Computed values

| compound | symmetry | method | average bond length from Al to its 7 closest atoms [Å] | average bond length from Ga to its 7 closest atoms [Å] |
|---|---|---|---|---|
| LaPt$_4$CuAlGa | #10 | r2SCAN | 2.590 | 2.619 |